crystal & system & method & remark & Arrhenius activation energy E$_{a}$,des for desorption of the intact molecule, T = 250 °C [eV] & lg(k$_{des}$/s⁻¹), molecular desorption, T = 150 °C & lg(k$_{des}$/s⁻¹), molecular desorption, T = 250 °C & lg(k$_{des}$/s⁻¹), molecular desorption, T = 350 °C & lg(k$_{des}$/s⁻¹), molecular desorption, T = 450 °C \\
\hline
α-cristobalite SiO2(101) with 4.9 NH2 per nm² & (dimethylamino)trimethylsilane adsorbed, 1.63 nm² cell & transition-state theory on ωB97M-V//r2SCAN+rVV10 & not checked against measurements; the slab has a lower form; the surface is metastable, as it has a lower form & 0.57 & 10.3 & 11.6 & 12.5 & 13.1 \\